Simulation summary

With transition-state theory on ωB97M-V//r2SCAN+rVV10, we obtain for the reaction O-[C2H6ClSi]* + HfCl4 → O-HfCl3* + [C2H6ClSi]Cl at a full inhibitor layer of dichlorodimethylsilane (bound by SiMe2Cl2 + H* → SiC2H6Cl* + HCl; 3.3 per nm²), less one molecule per cell, on amorphous HfO₂ with 6.7 OH per 100 Å² of surface (at a gas pressure of 10 Pa, in a 1.19 nm² simulation cell) (remark: not checked against measurements; an unconfirmed saddle; one patch of a glass that a learned potential made; with estimated vibrations) a log k (base 10, k in s⁻¹) for the surface reaction from the adsorbed state at 250 °C of -6.2.

Calculations on the reaction Mo(PhEt)(PhEt·H)* + H2 → Mo(PhEt·H)(H2)* + PhEt (with the co-reactant's H-H bond parted) on methylated amorphous SiO2 (a model of SiOCH), with 2.8 Si-CH3 and 1.4 OH per nm², carrying the product of O-H* + Mo(PhEt)2 → O-Mo(PhEt)(PhEt·H)* (at a gas pressure of 10 Pa, in a 1.45 nm² simulation cell) with transition-state theory on HSE06-D3(BJ)//r2SCAN+rVV10 (remark: not checked against measurements; a lower path may exist; an approximate top, which may be no true saddle; its electronic state is in doubt; one patch of a glass that a learned potential made; the precursor's own reaction is doubtful; the slab may have a lower form; with estimated vibrations) yield a log k (base 10, k in s⁻¹) for the surface reaction from the adsorbed state at 250 °C of 0.3.

Calculations on the reaction C2H5S* → C2H4 + SH* at a full inhibitor layer of diethyl disulfide (bound by Et2S2 → 2 C2H5S*; 2.8 per nm²) on clean TiN(100) surface (cell footprint 1.78 nm²) with transition-state theory on rev-vdW-DF2//r2SCAN+rVV10 (remark: r2SCAN+rVV10 missed its lab check on layers' densities and losses; a lower path may exist; with estimated vibrations) yield an Arrhenius activation energy for the forward reaction (250 °C) of 1.88 eV, a common logarithm of the forward-reaction rate coefficient in s⁻¹ at 250 °C of -3.7 and a log10 kr (reverse reaction, kr in s⁻¹) at 250 °C of 3.6.